Computed values

formula & space group & case & theory & result \\
\hline
wurtzite zinc(II) oxide & P6$_{3}$mc & pair made of a gallium dopant on a zinc site and a magnesium dopant on a zinc site & HSE06 & magnetic moment (q = +1) 0 μB \\
Sr$_{3}$CaCu$_{4}$O$_{8}$ (001) & Pmmm & terminated by SrO over CuO, SrO, CuO and CaO, from the bulk band edges & r²SCAN & conduction band minimum below the vacuum level 2.49 eV \\